Computed values

Ca3Ag3AsP2 (P-62c)
functional: LDA
remark: doubtful: it includes the strain energy of another functional's geometry
energy relative to the P-62m order with 67% unlike pairs: 4.589 meV/atom